First-principles data

amorphous SiO2 with 2.1 OSiMe3 and 2.1 OH per nm², band of the antisymmetric Si-O stretch of O bonded to two Si (the 2nd highest in wavenumber of 3 such; one mode per cell), 1.5 nm² cell | rev-vdW-DF2 (remark: one small patch, and a learned potential made the glass) | average length of the stretching bonds 1.635 Å
cyclo[C(CH3)(SiH)CHCHCHCH] adsorbed on Sc/Si-terminated ScSi(010) (axes c < a < b) | rev-vdW-DF2 (remark: the program warned about an electronic state) | sum of net atomic Bader charges over the adsorbate -0.95 e | adsorption-induced work function change at a coverage of one adsorbate per 1.16 nm² 0.15 eV | maximum harmonic vibrational wavenumber of the adsorbate 3099 cm^-1
CsCl-type CaTl [Pm-3m], r2SCAN structure | LAK | ballistic-limit conductance per cross-sectional area, current crossing the (001) plane 0.528 ×10¹⁵ S/m² | ballistic-limit conductance per cross-sectional area, current crossing the (110) plane 0.648 ×10¹⁵ S/m² | ballistic-limit conductance per cross-sectional area, current crossing the (111) plane 0.718 ×10¹⁵ S/m²
free-standing 2H-MoSe2 ML with Re at one Mo site and an H atom adsorbed beside it | rev-vdW-DF2 (remark: the same atoms are lower as another defect; such values missed their lab check) | ε(2+/+) − Ev -0.10 eV | Ec − ε(2+/+) 1.59 eV | charge-state transition energy E(+2/+1) on the absolute vacuum scale -5.63 eV | ε(+/0) − Ev 0.22 eV | Ec − ε(+/0) 1.28 eV | charge-state transition energy E(+1/0) on the absolute vacuum scale -5.32 eV
Ga1 In1 O4 Zn1 [#10], H interstitial, Ga and Zn ordered in rows, charge +1, atom: Zn with 5 O at 1.93 to 2.26 Å, 2.2 Å from the defect | r2SCAN | QTAIM atomic charge of Zn in the ground state 1.33 e | shift in the QTAIM atomic charge of Zn from its value in the defect-free crystal 0.00 e
Fe_1 on clean TiN(100) | r²SCAN+rVV10 | shortest adatom–N bond length at the saddle point of the hop with the lowest activation energy 2.23 Å | elevation above the unadsorbed surface's outermost atom at the activated state of the easiest hop 1.72 Å | QTAIM (Bader) charge at the saddle point of the lowest-barrier hop 0.07 e | absolute Hirshfeld spin moment of the adatom at the saddle point of the easiest hop 3.57 Bohr magnetons
neutral Si atom interacting with a neutral Sr atom in vacuum, lowest electronic state found, relative to the separated-atom limit | scalar-relativistic ωB97M-V (remark: not checked against measurements) | pair interaction energy at an interatomic distance of 1.1 Å 77.90 eV | pair interaction energy at an interatomic distance of 1.2 Å 52.16 eV | pair interaction energy at an interatomic distance of 1.3 Å 34.86 eV | pair interaction energy at an interatomic distance of 1.4 Å 23.37 eV | pair interaction energy at an interatomic distance of 1.5 Å 15.78 eV | pair interaction energy at an interatomic distance of 1.6 Å 10.75 eV
ligand-exchange pathway from CrO2Cl2 + BH3 to CrH(O)2Cl + BH2Cl in the gas phase | ωB97M-V//ωB97X-D3(BJ) (remark: not checked against measurements; a species has a lower, rearranged form) | enthalpy change from reactants to products at 298 K -25.4 kJ mol⁻¹ | Gibbs free energy of the products relative to the reactants at 100 °C and 1 bar -34.9 kJ mol⁻¹ | Gibbs free energy of the products relative to the reactants at 200 °C and 1 bar -37.3 kJ mol⁻¹ | Gibbs free energy of the products relative to the reactants at 300 °C and 1 bar -39.7 kJ mol⁻¹ | Gibbs free energy of the products relative to the reactants at 400 °C and 1 bar -42.1 kJ mol⁻¹
neutral Sr atom interacting with a neutral Te atom in vacuum, b = 0 trajectory on the lowest electronic state found, as a function of relative translational energy | scalar-relativistic MP2 (remark: not checked against measurements) | minimum interatomic separation R_min in a collision at 1000 eV 0.700 Å | minimum interatomic separation R_min in a collision at 3000 eV 0.4919 Å
clean Ru(0001), Br atom (bonded to H, and to Ru of the surface) of intact adsorbed HBr, coverage 0.99 × 10¹⁴ cm⁻² | PBEsol ΔSCF on r²SCAN+rVV10 geometries (remark: not checked against measurements; at best metastable, as a reacted form is lower) | Br 3d5/2 binding energy shift relative to Br bonded to H in gas-phase HBr (work function of the adsorbate-free surface added) -1.65 eV
hydroxylated monoclinic ZrO2(001), with 7.5 bridging OH per nm², etch step *Zr + *OH + HF(g) → *Zr-F + H2O(g) (HF turning OH into H2O), surface unit cell of 1.07 nm² | r²SCAN+rVV10 | Bader charge of the reacting O at the TS -1.33 e | Bader charge of the reacting F at the TS -0.78 e | Bader charge of the reacting H at the TS 0.69 e
ligand-exchange pathway from WF6 + AlH3 to WHF5 + AlH2F in the gas phase | PBE0-D3(BJ)//ωB97X-D3(BJ) (remark: not checked against measurements) | enthalpy change from reactants to products at 298 K -13.3 kJ mol⁻¹
tetragonal perovskite BaTiO3, substitutional Ru on the Ti site, at the chemical-potential limit giving the lowest formation energy, Δμ(Ru) = -1.98 eV, Δμ(Ti) = -8.73 eV (elemental references) | r²SCAN with HSE06 band edges (remark: the perfect host is probably unstable at 0 K; not checked against measurements) | E_form at the VBM (q = +4) -4.21 eV | E_form at the VBM (q = +3) -3.58 eV | E_form at the VBM (q = +2) -2.88 eV | E_form at the VBM (q = +1) -1.97 eV | E_form at the VBM (q = 0) 0.10 eV | E_form at the VBM (q = -1) 2.33 eV
amorphous Ga2O3, Ga atom (bonded to 5 O; 3.36 Å from the defect) at an O vacancy holding two H (charge 0; as two H on metals; the missing O was bonded to 4 Ga; nearest metals Ga at 1.8 Å, Ga at 2.1 Å, Ga at 2.2 Å, Ga at 2.3 Å and Ga at 3.2 Å) | r2SCAN (remark: such values missed their lab check; a learned potential made the glass) | ⁷¹Ga C_Q -15.5 MHz | EFG asymmetry parameter η 0.12
amorphous Si3N4 functionalized with NH2 (4.3/nm²) and NH (4.3/nm²), etch step (*N)2(*NH)Si(NH2) + HF(g) → (*N)2(*NH)SiF + NH3(g) (HF replacing NH2, with a neighbouring group of the surface as the proton's relay), Si center with Si-N distances of 1.71, 1.71, 1.81 and 1.85 Å before reaction, 1.71 Å bond cleaved, 1.16 nm² simulation cell | HSE06-D3(BJ)//r²SCAN+rVV10 (remark: r2SCAN+rVV10 missed its lab check on barriers; its edge-sharing tetrahedra may be unusually reactive; one patch of a glass that a learned potential made; one site of one small amorphous model; other bonds change too; the surface is metastable, as it has a lower form) | activation barrier (from an intermediate) 1.40 eV | ETS (relative to separated reactants) 0.46 eV | back-reaction barrier from an intermediate 1.77 eV
Si–Si bond cleavage in the SiGe cluster model SiH2(OH)-Si(SiH3)2GeH3 by F⁻ in aqueous solution, 3 extra explicit H2O, [etchant] = 1 M, associative pathway | LC-ωPBE-D3(BJ)/SMD//B3LYP-D4 (remark: this method missed its lab check; the change with temperature is unreliable) | log10 of the pseudo-first-order Eyring rate constant per bond in s⁻¹ at 80 °C and 1 mol/L etchant 4.0
SiMe3(NEt2) adsorbed on Mo(110), with half a layer of O in threefold hollows (2×1), molecular adsorption, coverage 0.89 nm⁻² | r²SCAN+rVV10 | surface preparation energy (distortion to the adsorption geometry) 0.02 eV | adsorbate distortion energy 0.14 eV | E_int between the deformed adsorbate and surface -1.13 eV | non-local van der Waals contribution to the adsorption energy -0.70 eV
gas-phase reaction AlCl2(SMe) → AlCl2 + SMe | PBE0-D3(BJ) | initial-state Al-S bond length for the ligand that is lost 2.150 Å | cumulative Wiberg-Mayer bond order of the leaving ligand to the remaining fragment 1.07 | relaxed force constant of the cleaved bond, before cleavage 245 N/m | total Bader charge of the departing ligand in the reactant complex -0.72 e | vertical bond dissociation energy, electronic energy only 367 kJ mol⁻¹
Ti vacancy in a stack of monoclinic ZrO2(010) between TiN(001) electrodes, outermost electrode layer at interface 1, site coordinated by 5 N + 1 O, 9.2×10¹³ cm⁻² | PBEsol (remark: one site in one model; includes a wider rearrangement of the stack; another form of the defect shifts it differently; the oxide holds a little charge at the Fermi level; only its sign was checked against measurements) | ΔSBH for electrons (positive = increase in effective work function) 0.03 eV
Si [#227], iron interstitial at the Lomer edge dislocation, Burgers vector 1/2⟨110⟩, line along ⟨110⟩, glide plane (001), core structure: 5/7 ring, one defect per 15.4 Å of line | dielectric-dependent r²SCAN hybrid on r²SCAN geometries (remark: the same calculation in r2SCAN missed its lab check; the crystal between the cell's cores is strongly sheared) | Eb to the dislocation (q = +1, Eb > 0 attractive) 0.24 eV
H abstraction from adsorbed cyclo[CH2CH2CH2CH2CH2] giving adsorbed cyclo[CH2CH2CH2CH2CH] and adsorbed H on Si-terminated C54-TiSi2(111) | RPBE//rev-vdW-DF2 (remark: not checked against measurements) | energy of reaction with all species adsorbed separately 0.38 eV
neutral N atom interacting with a neutral Ni atom in vacuum, lowest electronic state found, classical scattering, repulsive part of the potential, vs. center-of-mass energy | scalar-relativistic PBE0 (remark: not checked against measurements) | σm at 100 eV 1.89 Å² | σm at 300 eV 1.11 Å² | σm at 1000 eV 0.557 Å² | σm at 3000 eV 0.237 Å²
gaseous antimony triiodide (SbI3), I atom (bonded to Sb; one of 3 alike), molecule in vacuo | r²SCAN ΔSCF on r²SCAN+rVV10 geometries (remark: its lab check passed, but lacked some of these elements) | I 3d5/2 photoelectron peak position on a vacuum-referenced binding-energy scale calibrated with one experimental line 626.12 eV | I 3d5/2 XPS chemical shift referenced to the I atom bonded to H in the free HI molecule -1.44 eV | initial-state component of the I 3d5/2 binding energy shift with respect to I bound to H in gaseous HI -0.02 eV | screening contribution to the I 3d5/2 binding energy shift with respect to I bound to H in gaseous HI -1.42 eV
N on O's site in amorphous In2O3, at an O site originally bonded to In at 2.12 Å, In at 2.13 Å, In at 2.26 Å, In at 2.36 Å | r2SCAN (remark: a learned potential made the glass; not checked against measurements, and a related check on crystals missed; the RPA puts such levels lower in energy; one site in one model) | Ec − ε(+/−) 0.31 eV
gas-phase oxidative addition Ir(Me-amd)(CO)2 + H2 → IrH2(Me-amd)(CO)2, Me-amd: N,N'-dimethylacetamidinate | ωB97X-D3(BJ) | q_Hirshfeld(Ir) in the product 0.12 e
Cu [#225], C_i–S_Cu defect pair, supercell of 108 sites, pair distance 4.03 Å, 1 shared host neighbour, C with 6 neighbouring Cu | r2SCAN | V_rel(pair) − ΣV_rel(isolated defects) 0.1 Å3 | largest shift in position of any host atom 0.13 Å | C Bader charge -0.93 e | d_min(C-Cu) 1.90 Å | S Bader charge -0.76 e | d_min(S-Cu) 2.48 Å
the gas-phase ligand exchange SiBr4 + Al(CH3)3 → SiBr3CH3 + Al(CH3)2Br | transition-state theory with Eckart tunneling on ωB97M-V//ωB97X-D3(BJ) (remark: not checked against measurements) | log10 of the per-collision reaction probability at 100 °C in the high-pressure limit -16.9 | log10 of the per-collision reaction probability at 200 °C in the high-pressure limit -14.5 | log10 of the per-collision reaction probability at 300 °C in the high-pressure limit -12.9 | log10 of the per-collision reaction probability at 400 °C in the high-pressure limit -11.7
reaction Ga(NH2)3(g) + e⁻ → Ga(NH2)2⁺(g) + NH2(g) + 2e⁻ | PBE0-D3(BJ)//ωB97X-D3(BJ) (remark: not checked against measurements) | reaction threshold energy from thermochemistry at 0 K 10.30 eV
H-occupied O vacancy in amorphous Ga-Zn oxide with Ga:Zn = 1:2, Fermi energy set to the CBM, with respect to ½O2 and ½H2 | HSE06 (relaxed in HSE06) (remark: a learned potential made the glass; not checked against measurements; some of its traps are shallow in r2SCAN, and may ionise in a larger cell) | standard deviation of the site-dependent formation energy for the charge state q = -1 0.45 eV
Fe [Im-3m], cleavage through a sheet of Cu on Fe sites in the (110) plane, 4.55 Cu per nm² or 1 per 4 primitive cells of the plane, neutral cell, cut between atomic planes 1.97 Å apart | PBEsol | largest site magnetic moment with the two halves pulled rigidly apart by 2.2 Å 2.67 Bohr magnetons | maximum local magnetic moment at large rigid separation 2.66 Bohr magnetons
Ti-doped polar orthorhombic ZrO2 (Pca2₁) with Ti on 12.5% of cation sites, single-domain (111) epitaxial film at +2% in-plane biaxial strain, single Zr28Ti4O64 SQS, 1 ∥ long axis, 3 ∥ polarization defined relative to the fluorite phase | LDA (remark: not checked against measurements) | effective thin-film piezoelectric coefficient d33,f (substrate-clamped, along the surface normal) -1.72 pm/V
tetragonal (P42/nmc) Hf0.5Zr0.5O2 with Y on 18.8% of the cation sites and compensating vacancies on 4.69% of the O sites, stress-free, one quasi-random Hf13Zr13Y6O61 cell | PBEsol (remark: not checked against measurements; the tetragonal cell is distorted, and is tetragonal only on average; nearer to cubic than to tetragonal) | direction-averaged optical permittivity 5.13